First-principles data

crystal  space group  case  theory  remark  result
TiSiO₄  Cmmm  biaxial ε∥ = -1.5%, (001) plane  DFT-PBEsol  -  lowest zone-center optical phonon frequency (negative if imaginary) 125.3 cm^-1
NaTl-type LiZn  Fd-3m  -  PET-OMAD-S (machine-learned potential)  -  lowest zone-center optical phonon frequency (negative if imaginary) 147.9 cm^-1
LiNiAl₂  Fm-3m  pressurized to 2 GPa  DFT-PBE  -  lowest zone-center optical phonon frequency (negative if imaginary) 220.4 cm^-1
NbRuN₂Br₂  P-6m2  -  PET-OMat-S (machine-learned potential)  doubtful: it relaxed to a cell whose proportions differ from the given one's by over 8%  lowest zone-center optical phonon frequency (negative if imaginary) 18.81 cm^-1
CdHgTe₂  P3m1  biaxial ε∥ = +1%, (0001) plane  DFT-PBEsol  -  lowest zone-center optical phonon frequency (negative if imaginary) 22.79 cm^-1
NiAs-type TiAs  P63/mmc  -0.8% biaxial strain in the (0001) plane  DFT-PBEsol  -  lowest zone-center optical phonon frequency (negative if imaginary) 190.5 cm^-1
Al₅InAs₆  P31m  -  DFT-PBEsol  -  lowest zone-center optical phonon frequency (negative if imaginary) 58.93 cm^-1; direction-averaged optical dielectric constant 10.09; static refractive index n(0) averaged over directions 3.176
ReMoO₆  P4mm  -  PET-OMat-S (machine-learned potential)  -  lowest zone-center optical phonon frequency (negative if imaginary) 80.50 cm^-1
YAlN₂  P4/mmm  -  SCAN  -  lowest zone-center optical phonon frequency (negative if imaginary) -346.0 cm^-1
Co₃Sn₃Si  Cm  -  PET-OMat-S (machine-learned potential)  -  lowest zone-center optical phonon frequency (negative if imaginary) 84.90 cm^-1
YPbNI₂  P-6m2  -  rVV10  -  lowest zone-center optical phonon frequency (negative if imaginary) -43.49 cm^-1
Mn5Fe3  I4/mmm  -  MEAM (force field)  -  lowest zone-center optical phonon frequency (negative if imaginary) 75.62 cm^-1
LaLuNb₂O₈  I-4  -  SevenNet-l3i5+D3(BJ) (machine-learned potential)  -  lowest zone-center optical phonon frequency (negative if imaginary) 92.29 cm^-1
ceria (CeO₂)  -  -2% axial strain in the [110] direction  PET-OMat-S (machine-learned potential)  -  lowest zone-center optical phonon frequency (negative if imaginary) 257.8 cm^-1
TaWC₂  P4/mmm  biaxial ε∥ = +1.5%, (001) plane  PET-OMAD-S (machine-learned potential)  -  lowest zone-center optical phonon frequency (negative if imaginary) -58.68 cm^-1
CsLiSnN₂  P-4m2  -  PET-OMat-S (machine-learned potential)  -  lowest zone-center optical phonon frequency (negative if imaginary) 50.29 cm^-1